Calculated properties

manganese selenide (MnSe) (P6_3/mmc, No. 194) by PBE (remark: not the ground state; doubtful) → density of electronic states g(E) within roughly 0.2 eV on either side of the Fermi level 0.650 states/eV per atom, average Fermi velocity 4.153 10⁵ m/s
GeIn3 (Fm-3m, No. 225) by RPBE (remark: doubtful) → density of electronic states g(E) within roughly 0.2 eV on either side of the Fermi level 0.399 states/eV per atom
NbSb2W (P-6m2, No. 187) by PBE → density of electronic states g(E) within roughly 0.2 eV on either side of the Fermi level 0.724 states/eV per atom, average Fermi velocity 3.316 10⁵ m/s
PdTe2 (P-3m1), +3.6% biaxial strain in the (0001) plane, other dimensions held by r²SCAN → density of electronic states g(E) within roughly 0.2 eV on either side of the Fermi level 0.454 states/eV per atom, average Fermi velocity 6.063 10⁵ m/s, strain-induced change in total energy 30.52 meV atom⁻¹, average in-plane stress (tensile positive) 5.089 GPa
ordered Re3Si0.5Ge0.5C (P4/mmm, No. 123) by MS2 → density of electronic states g(E) within roughly 0.2 eV on either side of the Fermi level 0.966 states/eV per atom
ordered Sn0.4Si0.6 (Cm, No. 8), -1% biaxial strain in the (001) plane by PBE → density of electronic states g(E) within roughly 0.2 eV on either side of the Fermi level 0.070 states/eV per atom, strain-induced change in total energy 2.063 meV atom⁻¹, average in-plane stress (tensile positive) -1.181 GPa
ordered W0.5Mo0.5Co3 (P-6m2, No. 187) by PBEsol → density of electronic states g(E) within roughly 0.2 eV on either side of the Fermi level 0.756 states/eV per atom, spin polarization near EF -8.66 %, maximum local spin moment 0.335 Bohr magnetons
HfIn3N4 (Pm-3m, No. 221) by rSCAN → density of electronic states g(E) within roughly 0.2 eV on either side of the Fermi level 0.269 states/eV per atom